Computed values

Within DFT (PBE), vanadium monoxide (VO) (R-3m) (under uniaxial strain of +1% in the [0001] direction, other dimensions fixed) is found to have a mean nearest-neighbour distance of 2.147 Å, a shortest O–neighbor distance in the first coordination shell of 2.147 Å and a longest center-to-vertex distance in the O coordination polyhedron of 2.147 Å.
Within DFT (PBEsol), ZrTi5N6 (C2/m) (under uniaxial strain of +1.5% in the [100] direction, other dimensions fixed) is found to have a mean nearest-neighbour distance of 2.100 Å, a shortest N–neighbor distance in the first coordination shell of 2.070 Å and a longest center-to-vertex distance in the N coordination polyhedron of 2.214 Å.
Within DFT (PBEsol), SrTiO3 (Pm-3m) (on the lattice of SrMnO3) is found to have a mean nearest-neighbour distance of 2.043 Å and a mean bond length between the Ti site and its 6 nearest neighbours of 1.887 Å.
Within r2SCAN+D3(BJ), Sn3S2Se4 (P3m1) (+1.5% uniaxial strain along [1-100], other dimensions held) is found to have a mean nearest-neighbour distance of 2.658 Å, a shortest Sn–neighbor distance in the first coordination shell of 2.608 Å and a longest center-to-vertex distance in the Sn coordination polyhedron of 2.718 Å.
Within DFT (PBE), a two-dimensional (2D) nanosheet of La2OSe2 is found to have a mean nearest-neighbour distance of 2.657 Å, a z_max − z_min of the atomic positions of 12.70 Å, a unit-cell parameter a of 4.152 Å and a mean first-shell distance at the La site of 2.716 Å.
Within r2SCAN+D3(BJ), PbHgTe2 (R3m) (under biaxial strain of +3.6% in the (0001) plane, other dimensions fixed) is found to have a mean nearest-neighbour distance of 2.939 Å, a shortest Hg–neighbor distance in the first coordination shell of 2.791 Å and a longest center-to-vertex distance in the Hg coordination polyhedron of 3.162 Å.
ordered NbW0.5Mo0.5 (P2/m) (under biaxial strain of -3.6% in the (100) plane, other dimensions fixed) was studied in DFT-LDA, where its mean nearest-neighbour distance equals 2.649 Å, its shortest W–neighbor distance in the first coordination shell equals 2.657 Å and its longest center-to-vertex distance in the W coordination polyhedron equals 2.744 Å.
zinc-blende gallium antimonide (F-43m) (at the lattice parameters of GaBi) was studied in DFT (PBE), where its mean nearest-neighbour distance equals 2.789 Å and its mean bond length between the Sb site and its 4 nearest neighbours equals 2.789 Å.
CuCoOSe (R3m) (at the lattice parameters of PdCoOSe) was studied in DFT (PBE), where its mean nearest-neighbour distance equals 2.038 Å and its mean first-shell distance at the Cu site equals 1.887 Å.
GaVS2Se2 (P-4m2) (under biaxial strain of -4.5% in the (001) plane, other dimensions fixed) was studied in PBE+D3(BJ), where its mean nearest-neighbour distance equals 2.288 Å, its shortest Ga–neighbor distance in the first coordination shell equals 2.379 Å and its longest center-to-vertex distance in the Ga coordination polyhedron equals 2.379 Å.
Within r2SCAN meta-GGA, cubic cesium lead bromide (under uniaxial strain of +1.6% in the [111] direction, other dimensions fixed) is found to have a mean nearest-neighbour distance of 3.231 Å, a shortest Pb–neighbor distance in the first coordination shell of 2.988 Å and a longest center-to-vertex distance in the Pb coordination polyhedron of 2.988 Å.
Within DFT (PBEsol), scandium aluminate (ScAlO3) (R3m) (under uniaxial strain of +2% in the [11-20] direction, other dimensions fixed) is found to have a mean nearest-neighbour distance of 1.919 Å, a shortest Al–neighbor distance in the first coordination shell of 1.866 Å and a longest center-to-vertex distance in the Al coordination polyhedron of 1.909 Å.